{"compound": "monoclinic TiV₅C₄N₂", "space_group": "C2, no. 5", "method": "HSE03", "density of states within about 0.4 eV of the Fermi level [states/eV per atom]": 0.431, "energy of mixing from Ti3C2N and V3C2N in the Immm structure [meV/atom]": 3.514}
{"compound": "tetragonal Ta₂PdRh₃Al₂", "space_group": "I4mm, no. 107", "method": "SCAN+rVV10", "density of states within about 0.4 eV of the Fermi level [states/eV per atom]": 0.356, "energy of mixing from TaRh2Al and TaPd2Al in the P4/mmm structure [meV/atom]": -14.27}